First-principles data

r2SCAN run on Ba2Mg2As2O (C2/m) finished: main component V_zz of the EFG tensor at Ba = 3.35 ×10²¹ V/m², η_Q(Ba) = 0.50, magnitude of the Ba quadrupole coupling constant = 19.1 MHz, highest-frequency Ba NQR line = 9.96 MHz, main component V_zz of the EFG tensor at Mg = -1.40 ×10²¹ V/m², η_Q(Mg) = 0.63